Simulation summary

Q: What does r2SCAN+rVV10 give for Ba$_3$HfO$_9$Ti$_2$ (space group P$\bar{3}$m1)?
A: The density is 6.96 g/cm^3, the E$_{hull}$ (compound itself excluded from the hull) is 5 meV/atom and the cohesive energy of the solid is 6.82 eV atom⁻¹.

Task: estimate the r2SCAN meta-GGA result for O$_2$Rb$_2$ (space group Immm).
Answer: density 3.81 g/cm^3 and cohesive energy of the solid 2.92 eV atom⁻¹
In experiments on it, the density is 3.65 g/cm³ (orthorhombic).

Task: estimate the GGA-PBE result for BaIn$_4$LaY$_2$ (space group P4/mmm).
Answer: density 6.22 g/cm^3, E$_{hull}$ (compound itself excluded from the hull) 7 meV/atom, cohesive energy of the solid 3.46 eV atom⁻¹ and total DOS at the Fermi energy 0.75 per eV per atom

Task: estimate the r2SCAN+rVV10 result for Br$_2$OTe (space group P2$_1$/m).
Answer: density 4.91 g/cm^3 and cohesive energy of the solid 2.73 eV atom⁻¹

Task: estimate the r2SCAN+D4 result for Ag$_2$Cl$_4$Zn (space group Fddd).
Answer: density 4.18 g/cm^3 and E$_{hull}$ (compound itself excluded from the hull) 27 meV/atom

Q: What does GGA-PBEsol give for BiBr$_2$O$_2$Y (space group P2$_1$/m)?
A: The density is 6.49 g/cm^3.

Task: estimate the r2SCAN meta-GGA result for As$_2$CuLa (space group C2/m).
Answer: density 6.96 g/cm^3, E$_{hull}$ (compound itself excluded from the hull) -22 meV/atom, cohesive energy of the solid 4.39 eV atom⁻¹ and total DOS at the Fermi energy 0.19 per eV per atom

Task: estimate the r2SCAN meta-GGA result for LaN$_2$ThTl (space group I4mm) (spin polarization neglected).
Answer: density 8.52 g/cm^3, cohesive energy of the solid 5.60 eV atom⁻¹ and total DOS at the Fermi energy 0.236 per eV per atom

Task: estimate the r2SCAN+rVV10 result for Ge$_3$PtTh (space group I4mm).
Answer: density 10.94 g/cm^3, E$_{hull}$ (compound itself excluded from the hull) 108 meV/atom, cohesive energy of the solid 5.57 eV atom⁻¹ and total DOS at the Fermi energy 0.33 per eV per atom

Q: What does rev-vdW-DF2 give for 3R-TaS2 (space group R3m)?
A: The density is 7.01 g/cm^3 and the total DOS at the Fermi energy is 0.79 per eV per atom.
As measured, TaS2 (phase not stated) has a density of 6.86 g/cm³.

Task: estimate the B3LYP result for X1-Tm2SiO5.
Answer: density 7.33 g/cm^3

Task: estimate the r2SCAN meta-GGA result for wurtzite GaN (space group P63mc).
Answer: density 6.11 g/cm^3, E$_{hull}$ (compound itself excluded from the hull) -645 meV/atom and cohesive energy of the solid 4.47 eV atom⁻¹
In the lab, it shows a density of 6.1 g/cm³ (wurtzite, 300 K) and a cohesive energy of 206 kcal/mol (four-coordinate structure).